Simulation summary

DFT-PBEsol predicts that PtFeSi2 [P4/mmm] has an elastic tensor component C12 of 158.8 GPa, an elastic tensor component C13 of 189.6 GPa, an elastic tensor component C33 of 291.5 GPa, an elastic tensor component C44 of 63.23 GPa, a maximum spin magnetic moment on a single atom of 1.368 μ_B and a Hill-averaged Poisson ratio of 0.371.
PET-OMAD-S+D3(BJ) (machine-learned potential) gives Al2BAs3 [I-4m2] (biaxially strained by -1.5% in the (001) plane) an orientation-averaged phonon thermal conductivity at 300 K of 38.92 W/(m K), a lattice thermal conductivity perpendicular to the c axis at 300 K of 46.37 W/(m K) and an average κ_L at 300 K (isotopically pure) of 39.34 W/(m K).
DFT (LDA) gives TiSTe [P-3m1] a DOS near E_F (about ±0.2 eV) of 0.560 states/eV per atom.
DFT-HSE06 predicts that Mg2SrSi2 [I4/mmm] (remark: doubtful: it includes the strain energy of another functional's geometry) has a formation energy of -0.4 eV/atom.
AM05 predicts that Hf2N2Se [P-3m1] has an average volume per atom of 15 Å³/atom.
DFT-r2SCAN gives ordered Mg0.25Hg0.75S [P-43m] (remark: doubtful: two programs disagree under PBEsol) a formation energy of -0.6 eV/atom.
BEEF-vdW gives Ga4NP2As [Cm] (remark: without LO-TO splitting) an ω_max(Γ) of 529 cm^-1.
DFT-PBEsol gives Cd4SnSe5 [I4/mmm] (-1% uniaxial strain along [110]) an average volume per atom of 23 Å³/atom.